{"compound": "La2MnFeSi4", "space_group": "Amm2", "method": "r2SCAN meta-GGA", "elastic constant (C44) [GPa]": 78.7, "elastic constant (C55) [GPa]": 75.1, "elastic constant (C66) [GPa]": 68.1}
{"compound": "CsAgSe", "space_group": "Cmcm", "method": "r²SCAN+rVV10", "field gradient Vzz (Cs) [×10²¹ V/m²]": 4.85, "field gradient's asymmetry (Cs)": 0.56, "quadrupole coupling size (Cs) [MHz]": 0.403, "highest NQR line (Cs) [MHz]": 0.083, "field gradient Vzz (Ag) [×10²¹ V/m²]": -19.8, "field gradient's asymmetry (Ag)": 0.18}
{"compound": "Sc-Ni-Ga compound ScNi4Ga", "space_group": "F-43m, no. 216", "method": "r2SCAN meta-GGA", "wavelength (dip in reflectance) [nm]": 410, "reflectance (dip in reflectance) [%]": 45}
{"compound": "Ca2YAu3", "space_group": "Cmmm", "method": "r2SCAN meta-GGA", "states at the Fermi level [per eV per atom]": 0.58}
{"compound": "Sc-Ni-Pd-Sn compound ScNiPdSn", "space_group": "F-43m, no. 216", "method": "r2SCAN meta-GGA", "unscreened plasma energy of free electrons [eV]": 4.20, "lowest plasmon [eV]": 13.54, "plasmonic quality −ε1/ε2 at 633 nm": 0.18, "sunlight absorbed by an opaque piece [%]": 47, "daylight through a 10 nm film [%]": 36, "mean interband ε2 from 800 to 2500 nm": 26}
{"compound": "Y-Mn-Fe compound Y2MnFe", "space_group": "R3m, no. 160", "method": "r²SCAN+rVV10", "field gradient Vzz (Mn) [×10²¹ V/m²]": 2.68, "field gradient's asymmetry (Mn)": 0.00, "quadrupole coupling size (Mn) [MHz]": 21.4, "highest NQR line (Mn) [MHz]": 6.41, "field gradient Vzz (Fe) [×10²¹ V/m²]": 1.83, "field gradient's asymmetry (Fe)": 0.00}
{"compound": "Cs2LiHg3F12", "space_group": "R-3", "method": "r2SCAN meta-GGA", "mean electron effective mass [electron masses]": 35.00}
{"compound": "Ni4RhPt4", "space_group": "I4/mmm", "method": "r2SCAN meta-GGA", "states at the Fermi level per eV per atom of its element (Ni 3d)": 1.11, "states at the Fermi level per eV per atom of its element (Rh 4d)": 1.06, "states at the Fermi level per eV per atom of its element (Pt 5d)": 0.58}